Computed values

With SCAN, we obtain for Co1 Ge6 Ni1 Ru1 (P3m1, #156) (remark: doubtful: it includes the strain energy of another functional's geometry) an E_f of -0.2 eV/atom. Calculations on Al1 B2 Ga1 N4 (Pmm2, #25) with rVV10 yield an E_f of -0.7 eV/atom. Calculations on Co2 Ni1 Pt1 Si8 (R3m, #160) with SevenNet-l3i5 (machine-learned potential) yield an E_f of -0.5 eV/atom. Calculations on a nanosheet of Bi1 Mn2 P1 S6 with PBE yield an E_f of -0.3 eV/atom.